Calculated properties

[r²SCAN] AgBiOSe (P4/nmm), -1.5% biaxial strain in the (110) plane: lowest optical phonon at the zone centre (negative if imaginary) = 27.59 cm⁻¹
[GGA-PBEsol] GaAl3P2Sb2 (Cm): lowest optical phonon at the zone centre (negative if imaginary) = 51.02 cm⁻¹
[LDA] CdSiN2 (I-42d), at 20 GPa: lowest optical phonon at the zone centre (negative if imaginary) = 129.3 cm⁻¹, mean electronic relative permittivity = 5.512, long-wavelength refractive index (mean over directions) = 2.348, birefringence (extraordinary less ordinary index) = -0.069
[r²SCAN] HfNi5 (Cmmm), -3% biaxial strain in the (100) plane: lowest optical phonon at the zone centre (negative if imaginary) = 115.1 cm⁻¹
[PET-OMAD-S (machine-learned potential)] ZrSr6O8 (Fm-3m): lowest optical phonon at the zone centre (negative if imaginary) = 68.77 cm⁻¹, mean lattice thermal conductivity at 300 K = 4.378 W/(m K), mean lattice thermal conductivity at 300 K with a single isotope of each element = 4.388 W/(m K)
[GGA-PBEsol] Ag2Ga2SeSTe2 (C2), -0.5% biaxial strain in the (001) plane: lowest optical phonon at the zone centre (negative if imaginary) = 25.58 cm⁻¹
[GGA-PBEsol] ScPd4AlGa2 (P4/mmm): lowest optical phonon at the zone centre (negative if imaginary) = 71.38 cm⁻¹
[PET-OMat-S (machine-learned potential)] Zn3Al (Pm-3m), same cell size and shape as AlPd3: lowest optical phonon at the zone centre (negative if imaginary) = 114.5 cm⁻¹
[r2SCAN+rVV10] CdTlFI2 (P21/m), same cell size and shape as TlCdFBr2: lowest optical phonon at the zone centre (negative if imaginary) = 37.20 cm⁻¹
[GGA-PBEsol] NBT (NaBiTi2O6) (R3), same cell size and shape as NaBiHf2O6: lowest optical phonon at the zone centre (negative if imaginary) = 31.55 cm⁻¹
[r²SCAN] RbHgGaF6 (P312): lowest optical phonon at the zone centre (negative if imaginary) = 35.37 cm⁻¹
[r²SCAN] Cd2RaSb2 (P-3m1), under 4 GPa pressure: lowest optical phonon at the zone centre (negative if imaginary) = 43.33 cm⁻¹
[r²SCAN] ordered Sn0.125Ge0.25Si0.625 (Pmm2), biaxially strained by -1.2% in the (100) plane: lowest optical phonon at the zone centre (negative if imaginary) = 73.12 cm⁻¹
[Stillinger-Weber (force field)] Hg6CdTe7 (R3m): lowest optical phonon at the zone centre (negative if imaginary) = 16.38 cm⁻¹
[GGA-PBEsol] nickel(II) stannate (NiSnO3) (R-3), -0.75% strain applied along the [11-20] axis: lowest optical phonon at the zone centre (negative if imaginary) = 139.3 cm⁻¹
[r²SCAN] In5As4Sb (I-4): lowest optical phonon at the zone centre (negative if imaginary) = 56.65 cm⁻¹
[r²SCAN] CrV2Nb3 (Cmmm): lowest optical phonon at the zone centre (negative if imaginary) = 117.7 cm⁻¹
[GGA-PBEsol] ordered PbCdS1.5Te0.5 (Pm), +3% strain applied along the [010] axis: lowest optical phonon at the zone centre (negative if imaginary) = 22.28 cm⁻¹, mean electronic relative permittivity = 9.225, long-wavelength refractive index (mean over directions) = 3.037
[PET-OMAD-S (machine-learned potential)] RuTi2ZrN4 (R3m): lowest optical phonon at the zone centre (negative if imaginary) = 76.35 cm⁻¹
[GGA-PBEsol] Mo3N (P6322), on the lattice of Ti3N: lowest optical phonon at the zone centre (negative if imaginary) = 115.0 cm⁻¹
[SevenNet-l3i5 (machine-learned potential)] CuKO (Cmcm): lowest optical phonon at the zone centre (negative if imaginary) = 29.21 cm⁻¹
[HSE] MgGe4O9 (C2): lowest optical phonon at the zone centre (negative if imaginary) = -107.1 cm⁻¹
[SG4] Al3B3As4Sb2 (P3m1), +1.5% equibiaxial strain in (0001), other strain components zero: lowest optical phonon at the zone centre (negative if imaginary) = 37.26 cm⁻¹
[PET-OMAD-S (machine-learned potential)] In3Zn3Pt2PdZr3 (Imm2): lowest optical phonon at the zone centre (negative if imaginary) = 13.19 cm⁻¹
[HSE] Zn3Pt2Sc (P6/mmm), +1% equibiaxial strain in (0001), other strain components zero: lowest optical phonon at the zone centre (negative if imaginary) = 47.15 cm⁻¹
[SevenNet-l3i5 (machine-learned potential)] Pb4Se2STe (Cmmm): lowest optical phonon at the zone centre (negative if imaginary) = 28.86 cm⁻¹
[LDA] elemental fluorine (F) (Fmmm), under 2 GPa pressure: lowest optical phonon at the zone centre (negative if imaginary) = -77.78 cm⁻¹
[MEAM (force field)] Cu4Pd (I4/m), +0.75% strain applied along the [001] axis: lowest optical phonon at the zone centre (negative if imaginary) = 154.5 cm⁻¹
[GGA-PBEsol] Sn2BaTe3 (P-3m1): lowest optical phonon at the zone centre (negative if imaginary) = 43.08 cm⁻¹
[GGA-PBEsol] CdCN2 (I-42d): lowest optical phonon at the zone centre (negative if imaginary) = 29.13 cm⁻¹, mean electronic relative permittivity = 3.508, mean lattice thermal conductivity at 300 K = 1.938 W/(m K), lattice thermal conductivity across the c axis at 300 K = 1.708 W/(m K), mean lattice thermal conductivity at 300 K with a single isotope of each element = 1.945 W/(m K), long-wavelength refractive index (mean over directions) = 1.873
[HSE] Ru2MnHf (P4/mmm), same cell size and shape as NbMnRu2: lowest optical phonon at the zone centre (negative if imaginary) = 137.2 cm⁻¹
[r2SCAN+D3(BJ)] alpha-TiNBr (Pmmn): lowest optical phonon at the zone centre (negative if imaginary) = 73.42 cm⁻¹, mean lattice thermal conductivity at 300 K = 11.51 W/(m K), mean lattice thermal conductivity at 300 K with a single isotope of each element = 11.71 W/(m K)